MACE-MPA-0 (machine-learned potential) run on Bi6SeS2Te6, sheet (remark: doubtful: the cell and its end members may not have kept one structure) finished: energy of mixing from Bi2SeTe2 and Bi2STe2 as such sheets = 2.475 meV/atom